## CaTh3Ni4 (space group Pmmn), no spin
r²SCAN+rVV10 results
volume: 21.3 Å³ per atom

## CuAlTe2 (copper aluminum telluride) (space group Cmmm, No. 65)
r²SCAN results
volume: 28.9 Å³ per atom

## Na2HfF6 (sodium hexafluorohafnate(IV)) (space group P-1, No. 2)
r²SCAN results
volume: 13.2 Å³ per atom

## Zn2SbI (space group I-42d, No. 122)
r²SCAN+D4 results
volume: 30.5 Å³ per atom